First-principles data

Crystal, Space group, System, Method, Remark, Result
zinc-blende gallium(III) arsenide, -, "B_Ga–V_As complex, charge +1, Cs symmetry, local vibrational mode: the highest of 3", HSE06 at r²SCAN's lattice, -, harmonic frequency calculated in the 64-atom host supercell with one k-point 637 cm-1
"TaCl5* → TaCl4* + Cl* on H-precovered, Al-terminated Al3Ta(110) (17.2 H/nm²)", -, 1.4 nm² cell, harmonic transition-state theory on rev-vdW-DF2, "this method missed its lab check on clean surfaces' barriers; the surface itself rearranges; the search may have missed a lower arrangement of the layer; may include a further rebuilding of the surface; any barrier to entering the layer is left out; may be too fast, as any rise to the separated fragments isn't counted", "log10 of the reactive sticking probability at 300 °C, assuming no blocking by the layer 0.0"
"HBr-covered hexagonal La2O3(0001) (11.6 HBr per nm², starting from the bare surface)", -, "removal of one surface atom as H2O(g), 1.20 nm² cell", rev-vdW-DF2//r²SCAN+rVV10, "not checked against measurements; a rebuilt layer, which a real surface needn't reach; an upper bound", "ΔE_rem (minimum over sites found, any ligands supplied by the surface) 1.20 eV"
vapor-phase ligand metathesis of ReCl5 with Zn(C2H5)2 giving Re(C2H5)Cl4 and Zn(C2H5)Cl, -, -, ωB97X-D3(BJ) (ωB97X-V for some structures), -, entropy of reaction at 298 K and 1 bar -1.0 J/(mol K); ΔZPE of reaction 2.2 kJ mol⁻¹
isolated Cr(ads) at step B (triangular microfacet) of Pt(111), -, -, PBEsol, the same calculation in r2SCAN+rVV10 missed its lab check on barriers, "terrace migration energy for hopping, upper terrace 0.175 eV; migration barrier along the step bottom, by hopping 0.375 eV; Ea for step descent by hopping (initial state at the upper step edge) 0.494 eV; ΔEES for the hopping mechanism, ETS(descent) − ETS(terrace) 0.366 eV; exchange barrier for interlayer transport down the step, measured from the upper-edge site 0.350 eV; Ehrlich–Schwoebel barrier for exchange (step-descent saddle energy minus terrace saddle energy) 0.223 eV"
4H-SiC (P63mc) with a substitutional O concentration of 1.3×10²¹/cm³ (2.78% of Si lattice sites), -, "periodic array of neutral dopants, site beside 4 C (hexagonal), at the undoped r2SCAN lattice, site symmetry m, no spin-orbit coupling", r2SCAN, "not checked against measurements; another form is close in energy, and other methods may prefer it", "calculated lowest minority-spin in-gap impurity band centre, E − E_VBM 1.52 eV; calculated lower edge of the lowest minority-spin in-gap impurity band relative to the VBM 1.05 eV; calculated top of the lowest minority-spin impurity band in the gap above the valence band edge 1.83 eV; electron filling of the lowest-energy minority-spin impurity band in the bandgap 0.0 %; share on O of the lowest minority-spin impurity band in the gap 11 %; weight of the lowest minority-spin in-gap impurity band on the atoms neighboring O 46 %"
"iPrOH adsorbed on Ge(100)-(2×1), with one OH and one H on each dimer, and every OH on the same side of the row", -, "coverage 0.78 per nm², intact", r²SCAN+rVV10, -, shortest H···O hydrogen-bond distance (surface O-H donor) 1.71 Å; largest O-H bond length change upon adsorption 0.016 Å
Al7BN8, #8, "Pt_B center, an ordered alloy", r2SCAN, the spin is unsure, "on-site magnetic moment of Pt in the +1 charge state, integrated over the PAW sphere 0.86 μB; on-site magnetic moment of Pt in the -2 charge state, integrated over the PAW sphere 0.58 μB"